Calculated properties

crystal, symmetry, system, theory, remark, surface energy [J/m²]
W₄Y₅LaSb₂O₂₄, No. 3, (013)-oriented surface, DFT (r2SCAN), -, 0.7
Ir₁₂Ta₃Ge₂, No. 11, (001)-oriented surface, DFT (r2SCAN), -, 1.3
Ti₃Ac₄O₁₂, No. 139, (105)-oriented surface, DFT (r2SCAN), may be polar, 1.3
ZnIr₂Zr, No. 63, (001)-oriented surface, DFT (r2SCAN), -, 1.8